Simulation summary

- Sc$_2$B$_3$N$_5$ in No. 5: PET-MAD-S 1.6 (machine-learned potential) wavenumber of the lowest-lying optical phonon at the Brillouin zone centre (negative if imaginary) 140.8 cm⁻¹